First-principles data

rhombohedral AgZnIn2 intermetallic (No. 166), (0001) plane strained biaxially by +2.4% by r²SCAN+rVV10+SOC (remark: doubtful) -> mean Fermi velocity 9.876 10⁵ m/s
trigonal TiTa2SiC4 (No. 156), P3m1 ordered phase, 30% dissimilar pairs by hybrid DFT (HSE06) -> density of states within about 0.4 eV of the Fermi level 0.272 states/eV per atom
monoclinic W4Se3Te5 (No. 8) by rev-vdW-DF2 -> electron effective mass 0.47 m_e
monoclinic Mn3AsCl2Br (No. 6) by DFT (PBEsol) -> formation energy -0.34 eV/atom